DFT results

DFT (r2SCAN) gives Si4BAsO12 (P1) an E_form of -2.6 eV atom⁻¹.